Calculated properties

Ti2SnO6 [P-31m]; r2SCAN+D3(BJ)-ATM; computed energy band gap 2.41 eV